Simulation summary

## free-standing graphene with a single C vacancy whose 3 rim atoms are replaced by N, in a periodic sheet of 71 atoms
r2SCAN+rVV10 results
total spin moment Ms: 1 μB
radius of the widest straight channel through the sheet (to the nuclei): 1.49 Å
out-of-plane buckling: 0.38 Å
largest displacement of an atom as the defect relaxes: 0.22 Å

## regular Al-O bond near the a-Al2O3/a-SiO2 interface, 0.6 Å into the amorphous Al2O3 from interface 1, total charge 0, reaction: among the atoms of Al-O + HF, a step that breaks Al-O, Al-O, Al-F and O-H and forms Al-F, Al-F, O-H and O-H
r2SCAN+rVV10 results
remark: one path at one site in one model; not checked against measurements
energy of the reaction-path starting point relative to the neutral site and HF at infinite separation: -1.42 eV
final-state energy relative to the isolated neutral site and gas-phase HF: -0.95 eV

## amorphous oxide of Ga and Zn in the atomic ratio 5:1, Ga atom (bonded to 6 O; 3.92 Å from the defect) at interstitial H (charge +1; as a hydroxyl; nearest metals Ga at 2.3 Å, Ga at 2.8 Å, Ga at 2.9 Å, Zn at 2.9 Å and Ga at 3.1 Å)
r²SCAN results
remark: not checked against measurements; a learned potential made the glass; without the cell's charged background, about 0.2 eV higher per unit of positive charge; with the core hole its sign may differ
Ga 1s XPS binding energy shift (initial-state approximation) referenced to the mean of all Ga sites in the defect-free film: -0.30 eV
Ga 1s binding energy shift in the initial-state approximation, relative to the same atom without the defect: -0.11 eV

## NH2NH* dissociation to NH2N* + H* at the (100) surface of rhodium
RPBE//rev-vdW-DF2 results
remark: not checked against measurements
reaction energy relative to isolated adsorbed species, without coadsorbate interactions: -0.03 eV

## clean Si(100)-p(2×2) with buckled dimers, one impact of a neutral 25 eV Ar atom, incident at 55° from the normal, on a line that passes 0.80 Å from Si at the top and 1.31 Å from Si 1.4 Å below the top, slab at 0 K
r2SCAN molecular dynamics results
remark: not checked against measurements; one trajectory, not a mean
final kinetic energy of the scattered Ar atom: 9.41 eV
scattered Ar energy normalized to its incident energy: 37.6 %
angle of reflection θr of Ar relative to the normal: 62 degrees
change in flight direction of the Ar projectile on reflection: 68 degrees

## α-cristobalite SiO2(101) with 4.9 single silanols per nm², reaction O-La(C5H5)2* + H2O → O-La(C5H5)(OH)* + CpH (co-reactant's ligand exchange; following O-H* + LaCp3 → O-La(C5H5)2* + CpH; the grafted La is bonded to two O and two OH of the surface), 1.63 nm² cell
HSE06-D3(BJ)//r2SCAN+rVV10 results
remark: r2SCAN+rVV10 missed its lab check on barriers; a lower path may exist
transition-state energy above the adsorbed reactants: 1.12 eV
ETS relative to the separated reactants: 0.32 eV
reverse barrier from the adsorbed products: 0.47 eV
largest energy rise from any state to any later state along the reaction coordinate, including product desorption: 1.12 eV

## glassy TiO2, one triplet O2 molecule, at one cell's bottleneck, in a ring of 4 Ti and 4 O atoms, centred 1.95 Å from the nearest atom of the undisturbed glass, closest contact O to Ti 2.26 Å
transition-state theory on r2SCAN+rVV10 results
remark: not checked against measurements; a learned potential made the glass; bonds of the glass change; the search can miss sites where the gas takes an electron or reacts; the gas is partly an ion, which semilocal DFT favours; a lower path may be missing; uncertain by an order of magnitude or more; a real film may be far more permeable
log10 of that cell's dilute-gas permeability in mol/(m s Pa) at 25 °C: -69.8
log10 of that cell's dilute-gas permeability in mol/(m s Pa) at 200 °C: -49.8
log10 of that cell's dilute-gas permeability in mol/(m s Pa) at 400 °C: -39.6

## CoSi2 [Fm-3m], F_{i}, p(HF) = p(H2) = 1 bar, assuming no compound formation
r2SCAN+rVV10 on rescaled r2SCAN geometries results
remark: not checked against measurements
common logarithm of the equilibrium F-to-host atom ratio in solid solution at 100 °C: -29.9
common logarithm of the equilibrium F-to-host atom ratio in solid solution at 400 °C: -18.0
common logarithm of the equilibrium F-to-host atom ratio in solid solution at 800 °C: -12.3

## isolated GeO2(100) slab of 2 cation planes built from the α-PbO2-like Pbcn phase, clean slab, indexed to a 4.3 × 5.3 × 4.8 Å bulk cell
r2SCAN+rVV10 results
remark: not checked against measurements; the film left that phase as it relaxed, and what it became depends on the search
effective co-ordination number of cation layer 1, counting inwards from each face and averaging the two: 4.4

## otherwise H-covered Ge(110), reaction SiF4(g) → SiF3* + F* (dissociative adsorption) at two bonded surface atoms (bare Ge and bare Ge), 1.36 nm² cell
HSE06-D3(BJ)//r2SCAN+rVV10 results
remark: r2SCAN+rVV10 missed its lab check on barriers; a higher saddle may lie on the way
transition-state energy relative to the adsorbed state: 0.80 eV
transition state energy with respect to the isolated reactants: 0.52 eV
reverse activation energy: 1.15 eV
energetic span of the reaction path (largest rise from any state to a later one): 0.80 eV

## amorphous 1:3:6 indium-gallium-zinc oxide, Zn atom (bonded to 4 O; to 5 O without the defect; 2.55 Å from the defect) at an O vacancy (charge +2; the missing O was bonded to 1 Ga and 3 Zn; nearest metals Zn at 2.3 Å, Zn at 2.5 Å, Zn at 2.6 Å, Ga at 2.8 Å and Zn at 3.2 Å)
LAK on r2SCAN geometries results
remark: such values missed their lab check; a learned potential made the glass; includes a lasting rearrangement of the glass
nuclear quadrupole coupling constant C_Q of ⁶⁷Zn: 26.2 MHz

## germanium (space group Fd-3m) substitutionally doped with sulfur to 3.4×10²⁰ atoms/cm³ (0.781 atomic percent), neutral dopants in a periodic supercell, undoped r2SCAN lattice parameters, without SOC, CBM taken at L
r²SCAN results
remark: not checked against measurements; the band edge that is followed isn't the host's outermost in this method; its carriers are neither clearly free nor bound
computed doping-induced band gap change between the host-like band edges: -0.026 eV

## fluorinated bixbyite In2O3(111), with 10.1 F per nm², etch step *InF4 + *O + HF(g) + H2O(g) → *InF4-F + *O-H + H2O(g) (HF splitting its H-F bond over InF4 and O, with H2O as the proton's relay), 1.78 nm² cell
r2SCAN+rVV10 results
remark: one edge is a state of the slab's back; other bonds change too; the surface has many forms, and lower ones may exist
computed E_gap (thin slab, incl. surface states, TS): 1.47 eV

## the gas-phase ion-pair formation e⁻ + CrO2H(NMe2) → CrO2H⁻ + NMe2⁺ (rearranged) + e⁻
PBE0-D3(BJ)//ωB97X-D3(BJ) results
remark: not checked against measurements; the double hybrid and the other functionals disagree
thermochemical reaction threshold ΔE(0 K): 5.90 eV

## interstitial H in amorphous In-Hf-Zn oxide (In:Hf:Zn = 3:1:2)
HISS results
remark: a learned potential made the glass; not checked against measurements; leaves out levels buried in the valence band; some of its traps are shallow in r2SCAN, and may ionise in a larger cell
σ across sites of the filled Kohn–Sham defect level (charge -1), hydroxyl with a trapped electron pair: 0.46 eV

## Si vacancy near the SiO2/4H-SiC(1-100) interface, 3.8 Å past interface 2 into 4H-SiC, position bonded to 4 carbon atoms
r²SCAN results
remark: one site in one model; the defect moves or rebonds away from this site; the same calculation in HSE06 missed its lab check
Hubbard U of the defect level, U_eff, with q = +1 as the middle charge state: 0.67 eV
Hubbard U of the defect level, U_eff, with q = 0 as the middle charge state: 0.01 eV
Hubbard U of the defect level, U_eff, with q = -1 as the middle charge state: 0.49 eV

## In–As bond cleavage in In(OH)2(H2O)-AsH2 (a cluster model of InAs) by HF in aqueous solution, with 3 extra explicit water molecules and 1 M etchant, route where the new group first attaches to the metal
ωB97M-V/C-PCM//B3LYP-D4 results
remark: this method missed its lab check; in ωB97M-V/SMD it lies below a neighboring minimum, so is no barrier from that side; includes the metal's uptake of water; the metal may hold too few waters
ΔG(TS3, In–As cleavage) vs. separated reactants at 25 °C: 3.7 kJ/mol

## MoO2Br2* → MoOBr2* + O* on the Mo/Si-terminated (110) surface of tetragonal MoSi2
RPBE//rev-vdW-DF2 results
remark: this method puts whole depositions too far uphill
reaction energy relative to isolated adsorbed species, without coadsorbate interactions: -0.14 eV

## amorphous oxide of In and Ga in the atomic ratio 2:1, O atom (neighbours Ga at 1.82 Å (which has 4 O), In at 2.07 Å (6 O), In at 2.19 Å (5 O)), defect-free, quenched sample 4, rearranged to a lower-energy structure, broadened by 1 eV, energy axis aligned to the experimental ZnO peak
r2SCAN with half a core hole results
remark: such values missed their lab check; a learned potential made the glass
E_onset (O K-edge, σ = 0.25 Mb): 532.16 eV
intensity-weighted mean energy of the O K-edge absorption (528–548 eV): 538.78 eV
photon energy of the 1st of 4 absorption maxima at the oxygen K edge: 533.8 eV
position of the 2nd of 4 oxygen K-edge absorption peaks: 535.8 eV
O K-edge XAS peak energy E_peak (3rd of 4): 538.6 eV
location of the 4th of 4 maxima in the O K-edge absorption cross-section: 543.9 eV

## Si vacancy with added H near the interface of SiO2 on Si0.75Ge0.25(001) strained to Si, at a depth of 0.9 Å in the Si0.75Ge0.25 from interface 1
HSE06 results
remark: one site in one model; the defect moves or rebonds away from this site; includes a wider rearrangement of the stack; the passivant doesn't stay bonded at the defect; not checked against measurements
H dissociation energy to an interstitial site 8.3 Å into Si0.75Ge0.25, EF at EV of Si0.75Ge0.25 (positive if bound): 1.81 eV
Eb (positive = bound) vs. H_i at 8.3 Å depth in Si0.75Ge0.25, EF = (EV + EC)/2 of Si0.75Ge0.25: 2.27 eV
binding energy (positive if bound) relative to interstitial H 8.3 Å into the Si0.75Ge0.25, Fermi level at the CBM of Si0.75Ge0.25: 1.81 eV

## germanium dangling bond with three germanium neighbors after hydrogen addition, close to the interface of GeO2 with Ge(001), 1.4 angstroms inside the germanium from interface 2
HSE06 results
remark: one site in one model
net magnetic moment (spin only) in charge state 0: 0.00 μB

## substitutional Pt on the Ru site in amorphous Ru72B28, arithmetic mean over sites
PBEsol on r2SCAN geometries results
remark: not checked against measurements; a learned potential made the glass
energy of substitution with Pt and Ru chemical potentials taken from the bulk elements: 0.01 eV

## InP [F-43m], Ge on In's site at the P core of the Lomer edge dislocation, Burgers vector 1/2⟨110⟩, line along ⟨110⟩, glide plane (001), core structure: 5/7 ring, one defect per 16.7 Å of line
r²SCAN results
remark: the crystal between the cell's cores is strongly sheared
Ge nearest-neighbour distance at the dislocation core (q = +1): 2.31 Å
Löwdin Q(Ge), core site, charge state +1: 0.37 e
distance from the dislocation core center to the most stable site, q = +1: 4.7 Å
excess Voronoi volume, in the undecorated dislocation core, of the lowest-energy site for defect charge +1: -8.1 %

## hydroxylated monoclinic HfO2(-111), with 2.3 terminal OH and 2.3 bridging OH per nm², C atom (in C4H12NSi; bonded to 3 H and C; one of 2 alike) of the adsorbed product of the step O-H* + SiH2(NEt2)2 → O-SiH2(NEt2)* + HNEt2, coverage 0.76 per nm²
HSE06 ΔSCF on r2SCAN+rVV10 geometries results
remark: not checked against measurements; the product may have lower forms
C 1s XPS binding-energy shift relative to C bonded to 3 H and C in gaseous bis(diethylamino)silane (BDEAS): -0.40 eV

## cubic Y2O3 [Ia-3], F on O's site next to Zr on Y's site, in its lowest form at each charge
HSE06 results
remark: not checked against measurements
acceptor ionization energy (0/−1): 5.29 eV
pressure coefficient of the (0/-1) charge transition level with respect to the valence band edge: 19 meV/GPa
pressure dependence of the (0/-1) level depth below EC, d(EC − ET)/dP: 10 meV/GPa

## (10-10)-oriented GaN with one Ga–NH2 bond per surface Ga and one N–H bond per surface N, etch step *Ga + *NH + HF(g) + H2O(g) → *Ga-F + *NH-H + H2O(g) (HF splitting its H-F bond over Ga and NH, with H2O as the proton's relay), 0.99 nm² surface cell
transition-state theory on rev-vdW-DF2//r2SCAN+rVV10 results
remark: not checked against measurements; a lower path may exist; the products lie above the transition state
log10 of the rate constant in s⁻¹ for reaction from the adsorbed state at 25 °C: -28.8
log10 of the rate constant in s⁻¹ for reaction from the adsorbed state at 250 °C: -10.7
log10 of the rate constant in s⁻¹ for reaction from the adsorbed state at 600 °C: -1.0

## Hf on Si's site near the interface of orthorhombic Hf0.5Zr0.5O2(100) on amorphous SiO2, 1.2 Å into the amorphous SiO2 from interface 2, at a site bonded to 4 O
HSE06 results
remark: one site in one model; its rebonding leaves an atom further out short of a bond
net magnetic moment (spin only) in charge state +2: 0.00 μB
shortest bond distance from the Hf atom, to a neighbouring O, charge state +2: 1.930 Å
atomic charge of Hf in the intrinsic atomic orbital basis, charge state +2: 1.64 e

## TaN [P-62m], cleavage fracture on (0001) planes, ε-phase structure, cut dividing one atomic plane's atoms between the two faces, terminations N versus mixed Ta/N
r²SCAN results
remark: not checked against measurements; r2SCAN probably overstates the clean faces' magnetism; this cut was chosen for its relaxed work, and a flat one may break fewer bonds
rigid decohesion energy (sum over both surfaces, no relaxation): 8.28 J m-2
maximum traction under rigid separation: 64.7 GPa
opening displacement at peak traction: 0.53 Å
unrelaxed work of separation per bond broken: 1.73 eV

## SiC [P6_3mc], phosphorus on the carbon sublattice at the C core of a basal 30° Shockley partial, 4H polytype, Burgers vector 1/3⟨1-100⟩, line along ⟨11-20⟩, glide plane (0001), core structure: glide set, with its core atoms paired along the line, one defect per 12.3 Å of line
r²SCAN results
remark: not checked against measurements
core-site defect level (+1/-1) above bulk Ev: 1.67 eV

## bare Ru(10-10) following fluorine adsorption, 2.2 × 10¹⁴ cm⁻² F added, 0.92 nm² surface cell
r2SCAN+rVV10 results
remark: not fully relaxed; r2SCAN+rVV10's magnetism here may be an artefact
avg. Bader partial charge prior to modification, surface Ru binding 1 added F: -0.04 e
mean net atomic charge (Bader) after modification, surface Ru with 1 added F neighbors: 0.22 e
mean Ru–Ru back-bond length before modification, for back bonds that stay intact, surface Ru bonded to 1 of the added F: 2.627 Å
average backbond length to Ru after the modification for surface Ru bound to 1 of the added F (intact backbonds only): 2.647 Å

## amorphous 5:1:6 indium-gallium-zinc oxide, random atom, defectless
LAK ΔSCF on r2SCAN geometries results
remark: not checked against measurements; a learned potential made the glass
Zn 2p XPS binding-energy shift from the element's mean in the defect-free film (14-site average): -0.03 eV
Zn 2p BE shift vs. the defect-free film's Zn mean (lowest of 14 sites): -0.43 eV
shift in Zn 2p core-electron binding energy (ΔCEBE) from the Zn average of the film without defects, maximum of 14 sites: 0.59 eV
site-to-site variation (1σ) in the Zn 2p core-level shift across 14 sites: 0.27 eV
ΔEB(Zn 2p) relative to the Zn average in the defect-free film (mean of the 10 sites coordinated to 4 O): 0.00 eV
ΔEB(Zn 2p) relative to the Zn average in the defect-free film (mean of the 4 sites coordinated to 5 O): -0.11 eV

## CaO [Fm-3m], tensile axis ∥ [111], all other σij = 0
r²SCAN results
length of the most stretched Ca–O bond at 0% tensile strain: 2.396 Å
length of the most stretched Ca–O bond at 1% tensile strain: 2.400 Å
length of the most stretched Ca–O bond at 2.5% tensile strain: 2.408 Å
length of the most stretched Ca–O bond at 5% tensile strain: 2.422 Å
length of the most stretched Ca–O bond at 7.5% tensile strain: 2.437 Å
length of the most stretched Ca–O bond at 10% tensile strain: 2.454 Å